{"formula": "reaction of AlCl* with H* forming Al* and HCl* on Al/Co-terminated CoAl(110)", "xc": "r2SCAN+rVV10//rev-vdW-DF2", "remark": "the same calculation in rev-vdW-DF2 missed its lab check; no saddle was found on the path; the slab's lower magnetic state isn't used; the top lies below the separated reactants or products", "barrier along the proposed path, relative to the separately adsorbed reactants [eV]": 2.77}
{"formula": "reaction Ru(EtCp)2* + O* → Ru(cyclo[C(CHCH3)CHCHCHCH])(EtCp)* + OH* on Ru(0001) precovered with 5.0 O per nm²", "case": "1.59 nm² of surface per periodic cell", "xc": "optB88-vdW//rev-vdW-DF2", "remark": "the same calculation in rev-vdW-DF2 missed its lab check on clean surfaces' barriers; no saddle, and the path may rise further", "barrier along the proposed path, relative to the separately adsorbed reactants [eV]": 1.40}